DFT results

compound	space group	system	theory	result	lab value
Mo1 N1 Zr1	P4/nmm, tetragonal	-	r2SCAN, from the optical spectrum	plasma energy of the free electrons 5.03 eV	-
bcc Co(211)	-	-	r2SCAN meta-GGA	work function 4.38 eV	Co (P63/mmc): work function = 4.79 eV
La6ZnSi2	Immm	-	r2SCAN meta-GGA	energy of formation -0.45 eV/atom	-
Ag2 Be1 S4 Si1	I-4, tetragonal	temperature: 300, mass of: Be, mass: 65.4	Boltzmann equation in r2SCAN, with Be's mass set to 65.4	share of the lattice thermal conductivity that is tunnelling between modes at 300 K by the Boltzmann equation in r2SCAN, with one element's mass changed 11.07 %; share of the heat-carrying phonons' scattering that is by four-phonon collisions at 300 K by the Boltzmann equation in r2SCAN, with one element's mass changed 32.0 %; free path beyond which half of the heat is carried at 300 K by the Boltzmann equation in r2SCAN, with one element's mass changed 15.4 nm; lattice thermal conductivity along a at 300 K by the Boltzmann equation in r2SCAN, with one element's mass changed 1.21 W/(m K); lattice thermal conductivity along b at 300 K by the Boltzmann equation in r2SCAN, with one element's mass changed 1.21 W/(m K); lattice thermal conductivity along c at 300 K by the Boltzmann equation in r2SCAN, with one element's mass changed 0.98 W/(m K)	-
B2 Ti1 W1	Amm2, orthorhombic	-	the Boltzmann equation for a metal (on r2SCAN's electron-phonon coupling, with PBEsol's spin-orbit correction)	mean free path of electrons at 300 K in r2SCAN, with any correction for spin-orbit coupling 18.1 nm; phonon-limited resistivity at 300 K in r2SCAN, with any correction for spin-orbit coupling 12.83 μΩ cm; resistivity at 300 K of a square wire 8 nm wide in r2SCAN, with any correction for spin-orbit coupling 28.0 μΩ cm; Drude lifetime of the electrons at 300 K in r2SCAN, with any correction for spin-orbit coupling 28.6 fs; ratio of the highest to the lowest resistivity by direction 1.58; phonon-limited resistivity at 300 K along the best direction 11.14 μΩ cm	-
W2AlSi3	P4mm	-	r2SCAN meta-GGA	density 9.61 g/cm³; energy above competing phases 11 meV/atom; cohesive energy 5.86 eV/atom; states at Fermi level 0.32 per eV per atom	-
B1 Hf4 N3	Pm-3m, cubic	-	Ziman's formula (on r2SCAN's electron-phonon coupling, with PBEsol's spin-orbit correction)	rise of the phonon-limited resistivity with temperature at 300 K in r2SCAN, with any correction for spin-orbit coupling 0.424 % per K	-
O7 Si2 Sr2 Zn1	P-42_1m, tetragonal	-	G0W0@r2SCAN	electrons' onset of fast impact ionisation by G0W0 13.44 eV; computed band gap by G0W0, as the ionisation rates use it 7.09 eV; holes' onset of fast impact ionisation by G0W0 14.5 eV; lifetime of electrons 15 eV above the conduction bottom by G0W0 3.64 fs	-